compound	case	theory	remark	⁹⁵Mo Fermi-contact hyperfine constant [MHz]	molybdenum-95 axial hyperfine coupling b (A∥ = a + 2b) [MHz]
cubic In₂O₃	molybdenum–fluorine complex (Mo_In–Fᵢ), charge 0, spin 1, on the In site with 6 O at a mean 2.19 Å, about C1 symmetry, nucleus: Mo with 6 O at 1.96 to 2.17 Å and 1 F at 2.07 Å, part of the defect and with the most spin	r²SCAN on HSE06 geometries	transition-metal guests' couplings missed their lab check; the orbital term is left out, and may be large	81.3	-10.2